DFT results

ScLaAgCu [F-43m] by DFT-LDA (remark: doubtful) → mean Fermi velocity 2.743 10⁵ m/s